Q: What does r²SCAN+D3(BJ) give for ReWMo2P4I4 (Pm, no. 6) (remark: doubtful: the cell and its end members may not have kept one structure)?
A: The mixing energy relative to WMoP2I2 and ReMoP2I2 in the Pmc21 structure is -0.285 meV per atom.

Q: What does PBE give for Ta2NbAsO10 (Amm2)?
A: The volume is 16.4 Å^3/atom.

Task: estimate the PBEsol result for an aluminum dopant on a germanium site (Al_Ge) (site 2 of 2) in GST (Ge2Sb2Te5) (Cm, no. 8) (1 out of 8).
Answer: lattice parameter a 13.31 Å, b 6.044 Å, length of lattice vector c 9.409 Å, ⟨d⟩ from the doped site to its 6 NNs 2.867 Å and relative change in volume per atom -0.704 %

Task: estimate the PET-OMat-S (machine-learned potential) result for a neutral silicon vacancy (V_Si) in Li2Si (R-3m, no. 166) (supercell size: 24 atoms, chemical potential limit: Si-rich).
Answer: formation energy 0.93 eV

Q: What does PBE+D4 give for the (110) surface of fluorite-type Al2Cu (Fm-3m, no. 225) (film thickness 8.1 Å)?
A: The WF is 4.67 eV.

Q: What does PBE give for a lithium dopant on a gold site (Li_Au) (site 2 of 3) in AuCuSn2 (P3m1, no. 156) (with 11.1% lithium)?
A: The density of states within about 0.4 eV of the Fermi energy is 0.350 states/eV per atom.

Q: What does PBEsol give for a nitrogen dopant on an oxygen site (N_O) in α-PbO2-type germanium dioxide (Pbcn, no. 60) (1 out of 16)?
A: The substitution energy E_sub is 4.19 eV.

Task: estimate the LDA result for In2GaAlP3Sb (Pmm2, no. 25) (remark: doubtful: it includes the strain energy of another functional's geometry).
Answer: mixing energy relative to Ga3AlP3Sb and In3AlP3Sb in the Pmm2 structure 3.731 meV per atom